{"formula": "In₂MgSrO₅", "sg": "Pbam", "xc": "r²SCAN", "crystal density [g/cm³]": 6.11, "E_compound − E_competing phases [meV atom⁻¹]": 76, "cohesive energy (E_coh) [eV atom⁻¹]": 4.83}
{"formula": "Sb2SiSe7", "sg": "P1", "xc": "r²SCAN+rVV10", "net spin moment [μB per atom]": 0.00}
{"formula": "(112̄3) Ga₂Sb₂S surface", "sg": "R3̄m", "xc": "r²SCAN+rVV10", "remark": "perhaps lowered by a distortion", "E_surf [J/m^2]": 0.29}
{"formula": "Sb2Se2S", "sg": "R-3m", "xc": "r²SCAN+rVV10", "net spin moment [μB per atom]": 0.00}
{"formula": "Be₄ScC₂N", "sg": "R3̄m", "xc": "r²SCAN", "crystal density [g/cm³]": 3.03, "E_compound − E_competing phases [meV atom⁻¹]": 210, "cohesive energy (E_coh) [eV atom⁻¹]": 5.46}
{"formula": "OsTm₄Te₃", "sg": "I4/mmm", "xc": "r²SCAN+rVV10", "crystal density [g/cm³]": 9.36, "E_compound − E_competing phases [meV atom⁻¹]": 164, "DOS at E_F [per eV per atom]": 0.62}
{"formula": "Bi₂Sb₂TeSe₅", "sg": "P1̄", "xc": "HSE06", "theoretical VBM–CBM gap [eV]": 0.69}
{"formula": "AgCaSe₂", "sg": "P1", "xc": "r²SCAN", "theoretical VBM–CBM gap [eV]": 0.06}
{"formula": "Ni₂HfN", "sg": "P2/c", "xc": "r²SCAN", "formation energy per atom [eV atom⁻¹]": -0.93}
{"formula": "β-Fe₂O₃", "xc": "r²SCAN+U", "crystal density [g/cm³]": 5.07, "E_compound − E_competing phases [meV atom⁻¹]": 39, "expt.": "Fe2O3 (hematite, R-3c): density 5.26 g/cm³ (from specific gravity)"}
{"formula": "(121) perovskite SnCaO₃ surface", "xc": "r²SCAN", "E_surf [J/m^2]": 1.45}
{"formula": "ScAsO4", "sg": "I41/a", "xc": "r²SCAN", "crystal density [g/cm³]": 4.93, "E_compound − E_competing phases [meV atom⁻¹]": 9, "cohesive energy (E_coh) [eV atom⁻¹]": 5.47}
{"formula": "Li2Mn(CO3)2(O2)", "sg": "P-1", "xc": "r²SCANh", "formation energy per atom [eV atom⁻¹]": -1.60}
{"formula": "(321) W₇Ti surface", "sg": "Im3̄m", "xc": "r²SCAN", "E_surf [J/m^2]": 3.71}
{"formula": "BiSbS₃", "sg": "Pnma", "case": "no spin", "xc": "r²SCAN+rVV10", "formation energy per atom [eV atom⁻¹]": -0.38}
{"formula": "Ba3CaGeN4", "sg": "P-62c", "xc": "r²SCAN", "crystal density [g/cm³]": 4.51, "E_compound − E_competing phases [meV atom⁻¹]": 287, "cohesive energy (E_coh) [eV atom⁻¹]": 3.96}
{"formula": "MoZrBa₂O₆", "sg": "P4/mmm", "xc": "HSE06", "theoretical VBM–CBM gap [eV]": 1.39}
{"formula": "TcFe₂O₅", "sg": "P3̄c1", "xc": "r²SCAN+U", "modulus of rigidity [GPa]": 89, "Young's modulus of elasticity [GPa]": 233}
{"formula": "PtIn2Te5", "sg": "R-3m", "xc": "HSE06+D3", "formation energy per atom [eV atom⁻¹]": -0.40}
{"formula": "GaCrRu₂", "sg": "Fm3̄m", "xc": "r²SCAN", "largest atom-resolved magnetic moment [Bohr magnetons]": 1.93, "J_s [T]": 0.00, "absolute value of the spin polarization at E_F [%]": 0.00, "energy gain of the FM state over the most stable alternative spin configuration [meV per magnetic atom]": -13}
{"formula": "CrTiF8", "sg": "P-1", "xc": "r²SCAN+U+rVV10", "formation energy per atom [eV atom⁻¹]": -3.09}
{"formula": "Ag2ScSbO5", "sg": "C2", "xc": "r²SCAN+rVV10", "theoretical smallest direct gap [eV]": 1.69}
{"formula": "ZnLaO₂", "sg": "P4/nmm", "xc": "PET-MAD, harmonic, on a structure that the potential relaxed and DFT didn't", "wavenumber of the lowest-lying q = 0 optical phonon computed with an ML potential (negative for an unstable mode) [1/cm]": -76, "ω_max(Γ) (MLIP, no LO-TO splitting) [1/cm]": 601, "lowest vibrational wavenumber among modes that double the unit cell (machine-learned force field, negative when imaginary) [1/cm]": -130, "largest imaginary phonon frequency from a machine-learning potential (given as negative, 0 if none) [1/cm]": -130, "MLIP maximum phonon frequency [1/cm]": 649}
{"formula": "InY₄N₅", "sg": "R3m", "xc": "r²SCAN", "net spin moment [μB per atom]": 0.00}